Simulation summary

Crystal	System	Theory	Remark	Result
isolated system of one neutral rubidium atom and one neutral iridium atom	lowest-energy electronic solution found, vs. two non-interacting atoms	scalar-relativistic MP2	not checked against measurements; lacks spin-orbit coupling, which matters here	V(r = 1.8 Å) 2.871 eV; V(r = 2 Å) -0.012 eV; V(r = 2.2 Å) -0.699 eV; V(r = 2.4 Å) -1.368 eV
an isolated pair of neutral V and W atoms	lowest electronic state found, relative to the separate atoms	scalar-relativistic r2SCAN	not checked against measurements; r2SCAN's free V atom has a configuration that isn't the lowest in CCSD(T); lacks spin-orbit coupling, which matters here	V(r = 1 Å) 121.2 eV; V(r = 1.1 Å) 70.00 eV; V(r = 1.2 Å) 39.24 eV; V(r = 1.3 Å) 20.66 eV; V(r = 1.4 Å) 9.708 eV; V(r = 1.5 Å) 3.575 eV
isolated system of one neutral chromium atom and one neutral antimony atom	lowest-energy electronic solution found, vs. two non-interacting atoms	scalar-relativistic MP2	not checked against measurements	V(r = 1.6 Å) 13.74 eV; V(r = 1.8 Å) 5.180 eV; V(r = 2 Å) 1.218 eV; V(r = 2.2 Å) -0.483 eV; V(r = 2.4 Å) -1.115 eV
isolated system of one neutral beryllium atom and one neutral palladium atom	lowest-energy electronic solution found, vs. two non-interacting atoms	scalar-relativistic r2SCAN	not checked against measurements	V(r = 1.5 Å) -0.875 eV; V(r = 1.6 Å) -1.921 eV